formula, symmetry, system, functional, surface energy [J/m²]
trigonal As2 Mn1 O6, P-31m, (21-31) facet, r²SCAN+U, 1.16